* an O vacancy near the interface of amorphous SiO2 on β-Ga2O3(010), 0.4 Å into the amorphous SiO2 from interface 1, at a site bonded to 2 Ga + 1 Si: DFT (r2SCAN) (remark: one site in one model; shallow levels aren't counted) stable charge with the Fermi level at the VBM of β-Ga2O3 2 e, stable charge with the Fermi level at the CBM of β-Ga2O3 0.00 e
* W on Ga's site with added H near the interface of amorphous Al2O3 on β-Ga2O3(-201), 0.3 Å deep, β-Ga2O3 side of interface 1: DFT (r2SCAN) (remark: one site in one model; shallow levels aren't counted; the passivant doesn't stay bonded at the defect) stable charge with the Fermi level at the VBM of β-Ga2O3 4 e, stable charge with the Fermi level at the CBM of β-Ga2O3 1 e